- the reaction Al(Me-amd)(CH3)* → Al(Me-amd)* + CH3* on Al/Ru-terminated RuAl(110), Me-amd: N,N'-dimethylacetamidinate: rev-vdW-DF2 (remark: this method missed its lab check) intrinsic activation energy of the surface step, from the adsorbed reactant 0.11 eV
- surface reaction cyclo[C(CHCH2)CH(O)CHCHCH](ads) → cyclo[C(CHCH)CH(O)CHCHCH](ads) + H(ads) on Rh(100): r²SCAN+rVV10//rev-vdW-DF2 (remark: the same calculation in rev-vdW-DF2 missed its lab check) intrinsic activation energy of the surface step, from the adsorbed reactant 0.41 eV
- reaction AlH3(N(CH3)3)* → AlH3* + N(CH3)3* on Ir(111) precovered with 1.9 hfac per nm², 1.61 nm² cell, hfac: hexafluoroacetylacetonate: rev-vdW-DF2 (remark: this method missed its lab check on clean surfaces' barriers; it may split as it lands; the barrier may be too high, as the path starts above the reactants' lowest state; only an estimate, as no saddle converged; further bonds break past the saddle) intrinsic activation energy of the surface step, from the adsorbed reactant 2.33 eV
- the reaction Mo(NH3)P(PF3)4* → Mo(NH3)P(PF3)3* + PF3* on Mo/N-terminated β-Mo2N(001): rev-vdW-DF2 (remark: this method missed its lab check) intrinsic activation energy of the surface step, from the adsorbed reactant 0.86 eV
- N2O* → N2* + O* on Mo(110) already carrying 8.9 × 10¹⁴ Cl adatoms/cm², periodic surface cell of 1.12 square nanometres: RPBE//rev-vdW-DF2 (remark: the layer rearranges into a higher form than its reference, and a lower one may exist; an adsorbed state may be short-lived; the barrier may be far too high, as the path may not begin at the reactant's lowest pose; the reactant is unbound in this method, so this means little) intrinsic activation energy of the surface step, from the adsorbed reactant 0.59 eV
- dissociation step *CH3NC(CH3)NCH → *CH3CNCH + *CH3N on the (110) facet of CoSi2 terminated by both Co and Si: rev-vdW-DF2 (remark: this method missed its lab check) intrinsic activation energy of the surface step, from the adsorbed reactant 0.86 eV
- the reaction HCOOH* → HCO* + OH* on Ru(0001) precovered with 5.9 CO per nm², 1.02 nm² cell: rev-vdW-DF2 (remark: this method missed its lab check on clean surfaces' barriers) intrinsic activation energy of the surface step, from the adsorbed reactant 0.56 eV, ΔΔE_TS (covered − clean, each vs. gas phase) 0.09 eV
- dissociation of adsorbed WOF4 into adsorbed WOF3 and F on H-covered, Si-terminated tetragonal WSi2(112) (7.2 H nm⁻²), periodic surface cell of 1.24 square nanometres: r²SCAN+rVV10//rev-vdW-DF2 (remark: the same calculation in rev-vdW-DF2 missed its lab check on clean surfaces' barriers; the barrier may be too high, as the path starts above the reactants' lowest state; the layer rearranges into a higher form than its reference, and a lower one may exist) intrinsic activation energy of the surface step, from the adsorbed reactant 0.76 eV
- elementary step CoCl2* → CoCl* + Cl* on CoAl(110) (Al/Co termination) precovered with 6.6 Cl nm⁻², periodic surface cell of 0.91 square nanometres: rev-vdW-DF2 (remark: this method missed its lab check on clean surfaces' barriers; the saddle has no imaginary mode on a rigid slab) intrinsic activation energy of the surface step, from the adsorbed reactant 0.58 eV, E_a of the reverse step, with the products adsorbed apart as the reference 0.35 eV, E_TS − E(gas-phase reactant) -1.45 eV
- elementary step Ni(CH3C(CH2)CH3)_ad → Ni_ad + CH3C(CH2)CH3_ad on aluminum-terminated NiAl(100): optB88-vdW//rev-vdW-DF2 (remark: the same calculation in rev-vdW-DF2 missed its lab check; the barrier may be too low, as DFT didn't follow the whole path) intrinsic activation energy of the surface step, from the adsorbed reactant 0.75 eV
- elementary step ScBr3* → ScBr2* + Br* on Al3Sc(111) (Al/Sc termination, CH3 precoverage 8.6 nm⁻²), periodic surface cell of 1.16 square nanometres: RPBE//rev-vdW-DF2 (remark: the layer rearranges into a higher form than its reference, and a lower one may exist; the barrier may be too high, as the path starts above the reactants' lowest state; the saddle has no imaginary mode on a rigid slab) intrinsic activation energy of the surface step, from the adsorbed reactant 2.70 eV
- reaction NiCp(NO)* → Ni(NO)* + (Cp)* on Ni-terminated δ-Ni2Si(100) (axes b < a < c) precovered with 22.9 Ni per nm², periodic surface cell of 1.05 square nanometres: RPBE//rev-vdW-DF2 (remark: the saddle has no imaginary mode on a rigid slab) intrinsic activation energy of the surface step, from the adsorbed reactant 0.14 eV, E_TS − E(gas-phase reactant) -1.69 eV
- the reaction Cu(hfac)(cod)* → Cu(cod)* + hfac* on Al-terminated θ-CuAl2(001) precovered with 13.7 H per nm², 1.83 nm² cell, cod: 1,5-cyclooctadiene, hfac: hexafluoroacetylacetonate: optB88-vdW//rev-vdW-DF2 (remark: the same calculation in rev-vdW-DF2 missed its lab check on clean surfaces' barriers; the surface itself rearranges; the layer rearranges into a higher form than its reference, and a lower one may exist; an adsorbed state may be short-lived; it may split as it lands; the barrier may be too high, as the path starts above the reactants' lowest state; the saddle has no imaginary mode on a rigid slab; may include a further rebuilding of the surface) intrinsic activation energy of the surface step, from the adsorbed reactant 0.61 eV
- reaction CoCp(CO)* → Co(Cp)* + CO* on Co(0001): r²SCAN+rVV10//rev-vdW-DF2 (remark: the same calculation in rev-vdW-DF2 missed its lab check) intrinsic activation energy of the surface step, from the adsorbed reactant 0.41 eV
- reaction Co(iPr-amd)2* → Co(iPr-amd)* + iPr-amd* on Co/Si-terminated CoSi(100) precovered with 14.1 Si per nm², 1.56 nm² cell, iPr-amd: N,N'-diisopropylacetamidinate: optB88-vdW//rev-vdW-DF2 (remark: the same calculation in rev-vdW-DF2 missed its lab check on clean surfaces' barriers; the barrier may be far too high, as the path may not begin at the reactant's lowest pose; the path may rise further; only an estimate, as no saddle converged) intrinsic activation energy of the surface step, from the adsorbed reactant 0.59 eV, E_TS − E(gas-phase reactant) -1.98 eV
- elementary step CH3NH2* + * → CH2NH2* + H* on Mo5Si3(110) with Si termination: optB88-vdW//rev-vdW-DF2 (remark: the same calculation in rev-vdW-DF2 missed its lab check) intrinsic activation energy of the surface step, from the adsorbed reactant 1.00 eV, E_TS − E(gas-phase reactant) -0.11 eV
- chlorine loss from adsorbed Ti(CH3)Cl3 (Ti(CH3)Cl3* → Ti(CH3)Cl2* + Cl*) on the Si-terminated C54-TiSi2(111) slab carrying 8.8 preadsorbed CH3/nm², periodic surface cell of 1.36 square nanometres: r²SCAN+rVV10//rev-vdW-DF2 (remark: the same calculation in rev-vdW-DF2 missed its lab check on clean surfaces' barriers; the surface itself rearranges; an adsorbed state may be short-lived; it may split as it lands; the barrier may be too high, as the path starts above the reactants' lowest state; the layer rearranges into a higher form than its reference, and a lower one may exist; may include a further rebuilding of the surface) intrinsic activation energy of the surface step, from the adsorbed reactant 2.00 eV
- dissociation step *SiClCH3 → *CH3 + *SiCl on the (0001) facet of Ti5Si3 terminated by both Si and Ti: r²SCAN+rVV10//rev-vdW-DF2 (remark: the same calculation in rev-vdW-DF2 missed its lab check; run without spin, with rev-vdW-DF2's change with spin added; the program warned about an electronic state) intrinsic activation energy of the surface step, from the adsorbed reactant 1.46 eV
- reaction Si3H8* → SiH3SiH2* + SiH3* on Si-terminated IrSi(011) (axes b < a < c) precovered with 7.6 Si per nm², periodic surface cell of 1.57 square nanometres: optB88-vdW//rev-vdW-DF2 (remark: the same calculation in rev-vdW-DF2 missed its lab check on clean surfaces' barriers) intrinsic activation energy of the surface step, from the adsorbed reactant 0.75 eV, E_a of the reverse step, with the products adsorbed apart as the reference 1.86 eV, E_TS − E(gas-phase reactant) 0.07 eV
- Rh(C2H4)2* → Rh(C2H4)* + C2H4* on Al(CH3)-precovered (4.0 nm⁻²) Al/Rh-terminated RhAl(110), periodic surface cell of 1.01 square nanometres: rev-vdW-DF2 (remark: this method missed its lab check on clean surfaces' barriers; an adsorbed state may be short-lived) intrinsic activation energy of the surface step, from the adsorbed reactant 0.70 eV
- elementary step CNH* + * → CN* + H* on Ni2Al3(10-11) with Al termination: rev-vdW-DF2 (remark: this method missed its lab check) intrinsic activation energy of the surface step, from the adsorbed reactant 1.51 eV
- step SiCl4* → SiCl3* + Cl* on F-precovered CsCl-type RuSi(110) (Ru/Si termination, 12.3 F nm⁻²), periodic surface cell of 0.97 square nanometres: RPBE//rev-vdW-DF2 (remark: the surface itself rearranges; the layer rearranges into a lower form than its reference; an adsorbed state may be short-lived; the layer has a lower arrangement that the search missed; counts from the reactant's rearranged layer; the top may be too high, as its layer is in a higher form than the reactant's; may include a further rebuilding of the surface; only an estimate, as no saddle converged; DFT didn't follow the whole path; the reactant is unbound in this method, so this means little) intrinsic activation energy of the surface step, from the adsorbed reactant 5.30 eV
- reaction AlH2(N(CH3)3)* → AlH(N(CH3)3)* + H* on Al/Cu-terminated η2-CuAl(001) (axes b < c < a): rev-vdW-DF2 (remark: this method missed its lab check) intrinsic activation energy of the surface step, from the adsorbed reactant 0.66 eV
- reaction Rh(CH2CHCH2)(CO)2* → Rh(CH2CCH2)(CO)2* + H* on Si-terminated MnP-type RhSi(011) (axes b < a < c) precovered with 3.8 N(CH3)2 per nm², periodic surface cell of 1.58 square nanometres: optB88-vdW//rev-vdW-DF2 (remark: the same calculation in rev-vdW-DF2 missed its lab check on clean surfaces' barriers; the barrier may be too low, as DFT didn't follow the whole path) intrinsic activation energy of the surface step, from the adsorbed reactant 1.72 eV, E_TS − E(gas-phase reactant) -0.42 eV, ΔΔE_TS (covered − clean, each vs. gas phase) 0.50 eV